With HSE06 ΔSCF on r²SCAN geometries, we obtain for an In atom (with a share of the trapped electrons; neighbours O at 2.15, 2.23, 2.23 and 2.38 Å; nearest metal Ga at 2.70 Å; 1.59 Å from the defect) at an O vacancy with one H 2.5 Å away (charge -1; as H on metal; the missing O was bonded to 2 In, 1 Ga and 1 Zn; the metals nearest to the vacant site are In at 1.6 Å, Ga at 1.7 Å, Zn at 2.3 Å, In at 2.6 Å and In at 3.5 Å) in amorphous 2:3:1 indium-gallium-zinc oxide (remark: not checked against measurements; a learned potential made the glass; metals trap two of the electrons, and in HSE06 such forms are almost never as stable as charge +1; without the cell's charged background, about 0.2 eV higher per unit of positive charge) a core-level In 3d binding-energy shift (relative to its element's mean in the defect-free film) of -0.11 eV.